First-principles data

We ran DFT (PBE) on the Fe-Mn-Co-Pt compound Fe$_{4}$MnCo$_{2}$Pt in P4/mmm, #123 and found that its net magnetic moment μ is 2.11 μB/atom.
We ran DFT (PBEsol) on the C40 Si$_{2}$Ta (0001) surface (10.9 Å thick film) and found that its density of states within about 0.2 eV of the Fermi energy is 0.688 states/eV per atom.
When the Zr-Ti-Nb compound Zr$_{2}$TiNb$_{3}$ in P$\bar{6}$m2, #187 is calculated with optB88-vdW, the theoretical bandgap energy is 0.00 eV.
When the (0001) surface of 4H-Ag in P63/mmc (7.1 Å film) is calculated with LDA (VWN), the density of states within about 0.2 eV of the Fermi energy is 0.298 states/eV per atom.
We ran PBE+D3(BJ) on a neutral Sn self-interstitial in ordered SnPtS$_{3.5}$Se$_{0.5}$ in P3m1, #156 (cell size N$_{atoms}$ = 36) and found that its maximum host-atom displacement is 0.521 Å.
We ran DFT (PBE) on the (11$\bar{2}$0) surface plane of MgLa$_{2}$TiO$_{6}$ (magnesium lanthanum titanium oxide) in R$\bar{3}$, #148 (8.4 Å thick film) and found that its theoretical min. direct gap is 3.235 eV.
We ran r2SCAN+D3(BJ) on the Ga$_{2}$GeO$_{7}$Si (0 1 0) surface in Cm, #8 (4.1 Å thick film) and found that its ionization energy is 6.36 eV.
We ran DFT-LDA on a neutral Se vacancy (site 6 of 6) in InSb3Se6 in Cm (30-atom cell, from the pure elements) (remark: doubtful: it includes the strain energy of another functional's geometry) and found that its formation energy is 1.74 eV.
When a neutral Mo-on-vanadium antisite defect in MoS$_{2}$Se$_{2}$V in P$\bar{6}$m2, #187 (cell size N$_{atoms}$ = 24) is calculated with r2SCAN meta-GGA (remark: doubtful), the density of states within about 0.4 eV of the Fermi energy is 0.289 states/eV per atom and the near-E$_{F}$ spin polarization is -29.19 %.
We ran PET-OMat-S (machine-learned potential) on Pd2Ni2AuIn5 in Pm and found that its G$_{H}$ is 31.62 GPa, its Young's modulus (Voigt–Reuss–Hill average) is 85.31 GPa and its Voigt-Reuss-Hill Poisson ratio ν$_{VRH}$ is 0.349.
We ran PBE+D3(BJ) on ordered Sb$_{2}$Se$_{2.5}$S$_{0.5}$ in Pmn2$_{1}$, #31 and found that its cell parameter a is 3.964 Å, its length of lattice vector b is 11.68 Å, its c-axis lattice parameter is 11.25 Å, its theoretical density is 5.827 g/cc, its nearest-neighbor distance averaged over all atoms is 2.656 Å and its mean interlayer distance is 5.840 Å.
When the (11$\bar{2}$0) surface plane of TiTaAlC (titanium tantalum aluminum carbide) in P6$_{3}$mc, #186 (6.1 Å thick film) is calculated with DFT (PBE), the density of states within about 0.2 eV of the Fermi energy is 0.688 states/eV per atom.
When the hcp Fe (0001) surface in P6$_{3}$/mmc, #194 (9.6 Å thick film) is calculated with DFT (PBE) (remark: doubtful), the surface formation energy is 2.93 J/m². Experimentally, Fe (Im-3m) has a mean surface energy of 1.95 J/m².
When a 2D sheet of CrNbSSe$_{3}$ is calculated with DFT (PBEsol), the density of states within about 0.4 eV of the Fermi energy is 0.431 states/eV per atom, the near-E$_{F}$ spin polarization is 8.29 % and the largest atomic spin magnetic moment is 2.205 μB.
When ordered Si$_{2.5}$Ge$_{1.5}$C in C2, #5 is calculated with r2SCANh, the theoretical largest spacing between adjacent energy levels near the Fermi level is 1.297 eV and the theoretical HOMO-LUMO energy gap ΔE$_{HL}$ is 1.297 eV.
We ran DFT (PBEsol) on the (11$\bar{2}$0) surface plane of Ba$_{2}$N (barium nitride) in R$\bar{3}$m, #166 (5.9 Å thick film) and found that its density of states within about 0.2 eV of the Fermi energy is 0.587 states/eV per atom.